Simulation summary

1. La<sub>2</sub>IrPdGe<sub>4</sub> (Amm2): r2SCAN meta-GGA La-5d N(E<sub>F</sub>) per eV per La atom 0.56, La-4f N(E<sub>F</sub>) per eV per La atom 0.089, Ir-5d N(E<sub>F</sub>) per eV per Ir atom 0.44, Pd-4d N(E<sub>F</sub>) per eV per Pd atom 0.31, Ge-4s N(E<sub>F</sub>) per eV per Ge atom 0.069, Ge-4p N(E<sub>F</sub>) per eV per Ge atom 0.33
2. ScCo<sub>6</sub>Si<sub>6</sub> (P6/mmm): r2SCAN meta-GGA Sc-3d N(E<sub>F</sub>) per eV per Sc atom 0.36, Co-3d N(E<sub>F</sub>) per eV per Co atom 0.40, Si-3p N(E<sub>F</sub>) per eV per Si atom 0.12
3. Co<sub>3</sub>Ni<sub>4</sub>Ir (C2/m): r2SCAN meta-GGA Co-3d N(E<sub>F</sub>) per eV per Co atom 0.92, Ni-3d N(E<sub>F</sub>) per eV per Ni atom 0.89, Ir-5d N(E<sub>F</sub>) per eV per Ir atom 0.80
4. V<sub>4</sub>MoMn<sub>3</sub> (P4/mmm): r2SCAN meta-GGA V-3d N(E<sub>F</sub>) per eV per V atom 0.34, Mo-4d N(E<sub>F</sub>) per eV per Mo atom 0.23, Mn-3d N(E<sub>F</sub>) per eV per Mn atom 0.27
5. Hf<sub>3</sub>O (R-3c): r2SCAN meta-GGA Hf-5d N(E<sub>F</sub>) per eV per Hf atom 0.30, O-2p N(E<sub>F</sub>) per eV per O atom 0.023
6. ScMnAl5 (P4/mmm): r2SCAN meta-GGA Sc-3d N(E<sub>F</sub>) per eV per Sc atom 0.48, Mn-3d N(E<sub>F</sub>) per eV per Mn atom 0.94, Al-3p N(E<sub>F</sub>) per eV per Al atom 0.23
7. MgPd<sub>3</sub>Au<sub>2</sub> (P-62m): r2SCAN meta-GGA Pd-4d N(E<sub>F</sub>) per eV per Pd atom 0.41, Au-5d N(E<sub>F</sub>) per eV per Au atom 0.069
8. Ba2Mg3Si4 (C2/m): r2SCAN meta-GGA Ba-5d N(E<sub>F</sub>) per eV per Ba atom 0.35, Si-3p N(E<sub>F</sub>) per eV per Si atom 0.12
9. Mn<sub>2</sub>Pt<sub>3</sub>Zn (P4/mmm): r2SCAN meta-GGA Mn-3d N(E<sub>F</sub>) per eV per Mn atom 0.14, Pt-5d N(E<sub>F</sub>) per eV per Pt atom 0.096, Zn-3d N(E<sub>F</sub>) per eV per Zn atom 0.006
10. Y<sub>2</sub>IrSn<sub>4</sub> (Amm2): r2SCAN meta-GGA Y-4d N(E<sub>F</sub>) per eV per Y atom 0.53, Ir-5d N(E<sub>F</sub>) per eV per Ir atom 0.53, Sn-5s N(E<sub>F</sub>) per eV per Sn atom 0.059, Sn-5p N(E<sub>F</sub>) per eV per Sn atom 0.30
11. WPd8 (I4/mmm): r2SCAN meta-GGA W-5d N(E<sub>F</sub>) per eV per W atom 0.77, Pd-4d N(E<sub>F</sub>) per eV per Pd atom 0.53
12. Hf<sub>4</sub>C<sub>2</sub>BiSe (P-6m2): r2SCAN meta-GGA Hf-5d N(E<sub>F</sub>) per eV per Hf atom 0.37, C-2p N(E<sub>F</sub>) per eV per C atom 0.052, Bi-6s N(E<sub>F</sub>) per eV per Bi atom 0.018, Bi-6p N(E<sub>F</sub>) per eV per Bi atom 0.51, Se-4p N(E<sub>F</sub>) per eV per Se atom 0.031
13. TbAu2In (Fm-3m): r2SCAN meta-GGA Tb-5d N(E<sub>F</sub>) per eV per Tb atom 0.65, Au-5d N(E<sub>F</sub>) per eV per Au atom 0.083, In-5s N(E<sub>F</sub>) per eV per In atom 0.033, In-5p N(E<sub>F</sub>) per eV per In atom 0.45
14. Bi<sub>2</sub>Cu<sub>2</sub>InO<sub>4</sub>Se<sub>2</sub> (I4/mmm): r2SCAN+rVV10 Se-4p N(E<sub>F</sub>) per eV per Se atom 0.57
15. Zr<sub>7</sub>Zn (P4/mmm): r2SCAN meta-GGA Zr-4d N(E<sub>F</sub>) per eV per Zr atom 1.08, Zn-3d N(E<sub>F</sub>) per eV per Zn atom 0.014
16. Sc<sub>3</sub>Rh<sub>2</sub>PdSn<sub>3</sub> (P-62m): r2SCAN meta-GGA Sc-3d N(E<sub>F</sub>) per eV per Sc atom 0.32, Rh-4d N(E<sub>F</sub>) per eV per Rh atom 0.24, Pd-4d N(E<sub>F</sub>) per eV per Pd atom 0.054, Sn-5s N(E<sub>F</sub>) per eV per Sn atom 0.010, Sn-5p N(E<sub>F</sub>) per eV per Sn atom 0.18